TaSnPt2Se8 in Pm, sheet, 2 layers; optPBE-vdW; work function φ: 5.35 eV
CaLa2Pd(100) in Pnma, 11.1 Å thick film; DFT (r2SCAN); work function φ: 2.73 eV
Sn3S4Se2, neutral Se vacancy (V_Se) in a sheet, supercell of 36 atoms; DFT-PBEsol (remark: doubtful); work function φ: 4.88 eV
AuIn2Sn2Sb(10-10) in R-3m, 9.2 Å thick film; WC; work function φ: 4.15 eV
Sc5GeS5(010) in C2/m, 7.8 Å thick film; HISS; work function φ: 3.42 eV
BaCu4P2(10-11) in R-3m, 6.9 Å thick film; r2SCAN+SOC (remark: doubtful: the cells may differ in a second way, such as a distortion that only some of them made, so their differences needn't come from the stated change); work function φ: 1.43 eV
Hf2MoPtSi2 in Pmn21, (110) surface, 9.7 Å film; r2SCAN+rVV10; work function φ: 4.29 eV
Ca5Zn4Ga(101) in P4/mmm, 10.6 Å thick film; SG4; work function φ: 3.01 eV
VCo3Ga2(110) in P4/mmm, 11.4 Å thick film; hybrid DFT (HSE06); work function φ: 4.74 eV
Rh, (0001) film, slab thickness of about 13 Å; DFT-PBEsol; work function φ: 5.22 eV
Mg2Ir2Al(100) in Immm, 7.8 Å thick film; DFT-PBEsol; work function φ: 4.36 eV
TaIr5 in Cmmm, (100) surface, 7.7 Å film; MS0; work function φ: 5.19 eV
ScO(11-20) in R-3m, 4.9 Å thick film; N12; work function φ: 2.68 eV
MgZr(101) in P4/nmm, 8.7 Å thick film; vdW-DF3-opt1; work function φ: 3.69 eV
Sr2Ag2In, (101) film, slab thickness of about 9 Å, indexed in the ordered cell, Sr atoms nearest the surface replaced with Ba; DFT-PBEsol; work function φ: 2.43 eV
SnSi8C(010) in Cm, 7.4 Å thick film; DFT-PBEsol; work function φ: 4.82 eV